First-principles data

Compound, System, Method, Remark, "E_TS − E_IS, with the reactants adsorbed separately as the initial state [eV]"
reaction Ru(C2H5)Cp(CO)2* + O* → Ru(C2H4)Cp(CO)2* + OH* on Ru(0001) precovered with 7.5 O per nm², surface cell area 1.59 nm², rev-vdW-DF2, this method missed its lab check on clean surfaces' barriers; an adsorbed state may be short-lived, 1.61
elementary step *Al(CH3)2 + *MoBr4 → *Al(CH3)2Br + *MoBr3 on the Mo(110) surface, -, rev-vdW-DF2, "this method missed its lab check; only an estimate, as no saddle converged; a reactant or product has no intact minimum", 0.79